Calculated properties

Calculations on a two-dimensional (2D) nanosheet of monoclinic Hf<sub>2</sub>ZrSe<sub>4</sub>Te<sub>2</sub> (C2/m) (2 layers thick) with vdW-DF-cx yield a workfunction of 5.03 eV.

With PBEsol, we obtain for S-site P (next to 3 Sb) in a sheet of Bi<sub>2</sub>Sb<sub>2</sub>S<sub>3</sub>Te<sub>3</sub> (substituted fraction x = 1/6) (remark: doubtful) a workfunction of 5.36 eV.

Calculations on a (11-20)-oriented trigonal CoNiAs<sub>2</sub> surface (P-3m1) (t<sub>film</sub> = 3.6 Å) with PBE yield a workfunction of 4.78 eV.

With r²SCAN, we obtain for a film, in (0001) orientation, of Fe<sub>3</sub>Co<sub>2</sub> (around 8 Å thick, {111} surface in the parent cubic setting, substitutional Mn on the outermost Co sites) a workfunction of 3.54 eV.